Computed values

With transition-state theory on optB88-vdW//r2SCAN+rVV10 (no better than guessing on published processes), we obtain for the initial uptake of RuO4 after the inhibitor pyridine (100 Pa; a layer with a one-molecule gap in each cell wherever it stays) on clean Cu(111) vs. SiOCH modelled as methylated a-SiO$_2$ with 2.8 Si-CH$_3$/nm² and 1.4 OH/nm² (precursor supplied at 10 Pa) (remark: r2SCAN+rVV10 missed its lab check on sticking probabilities; first steps on ideal surfaces, not a film's selectivity; one patch of a glass that a learned potential made; the slab may have a lower form; this approach missed its lab check on selectivity; uptake on Cu(111) is rough; uptake on SiOCH may be too low) a log10 of the ratio of the uptake rate on Cu(111) to that on SiOCH at 150 °C of 12.0, a log10 of the ratio of the uptake rate on Cu(111) to that on SiOCH at 250 °C of 10.5 and a log10 of the ratio of the uptake rate on Cu(111) to that on SiOCH at 350 °C of 9.5.